Computed values

Crystal & Space group & Functional & Shear modulus [GPa] & Young's modulus [GPa] & Poisson ratio & Density [g/cm³] & Hydrostatic bulk modulus [GPa] & Universal anisotropy index \\
\hline
tetragonal La$_2$CuZn$_4$Ga$_3$ & #115 & r²SCAN & 45.2 & 115 & 0.27 & 7.04 & 82.0 & 0.34 \\